AM05 run on Cd2Zn3S4Se (space group I-4m2) finished: formation energy = -0.66 eV/atom
revTPSS run on silver(II) sulphate (space group P1̄, No. 2) (remark: doubtful: it includes the strain energy of another functional's geometry) finished: formation energy = -0.83 eV/atom
r2SCAN run on LuNbGe₄ (space group Amm2, No. 38) finished: formation energy = -0.42 eV/atom
PBEsol run on RhGeO₄ (space group Cmmm, No. 65) finished: formation energy = -1.25 eV/atom